Simulation summary

Compound & Case & Method & Remark & Result \\
\hline
unsupported (100) nanosheet comprising 6 cationic layers of orthorhombic Pca21-ZrO$_2$ & polarization axis c, -1.5% applied biaxial strain, adsorbate-free & one-shot HSE06 on r²SCAN+rVV10 orbitals and geometries & not checked against measurements; the k-mesh can miss a band edge & mean ionization potential (IP) of the top and bottom surfaces 8.49 eV; electron affinity averaged over both surfaces 3.15 eV; theoretical E$_g$ (counting any surface states) 5.3 eV \\
a free-standing (010) film of 6 cation layers cut from monoclinic (P21/c) HfO2 & with 4 H2O taken up on each face per 26 Å² cell & r²SCAN+rVV10 & not checked against measurements; some molecules are loosely bound and turn easily; sensitive to the arrangement of H; the k-mesh can miss a band edge & mean ionization potential (IP) of the top and bottom surfaces 5.69 eV; electron affinity averaged over both surfaces 0.99 eV; theoretical E$_g$ (counting any surface states) 4.7 eV \\
unsupported (111) nanosheet comprising 5 cationic layers of orthorhombic Pca21-Hf$_{0.5}$Zr$_{0.5}$O$_2$ & polar axis along c, alternating Hf and Zr planes, 4 HF adsorbed per 45 Å² surface cell on each side & one-shot HSE06 on r²SCAN+rVV10 orbitals and geometries & not checked against measurements; some molecules are loosely bound and turn easily; sensitive to the arrangement of H; the k-mesh can miss a band edge & ionization potential of the positively poled surface 5.93 eV; VBM depth below the vacuum level of the negative polar face 9.17 eV; electron affinity of the positive polar surface 1.30 eV; electron affinity (negative polarization face) 4.53 eV; theoretical E$_g$ (counting any surface states) 4.6 eV \\